| Crystal | System | Theory | Remark | Result |
|---|---|---|---|---|
| a-InGaZnO₄ | ruthenium in an interstitial position (Ruᵢ) | hybrid DFT (HSE06) | this method missed its lab check; a learned potential made the glass | standard deviation of the site distribution of vertical levels for the +2 to +3 transition, referenced to the valence band top 0.23 eV; standard deviation of the site distribution of vertical levels for the +1 to +2 transition, referenced to the valence band top 0.49 eV |
| Sb30Ge9Se61 glass | - | r²SCAN+rVV10 | a learned potential made the glass; this method failed its lab check; its conductivities tend to be low | Allen–Feldman κ at 600 K 0.167 W m-1 K-1 |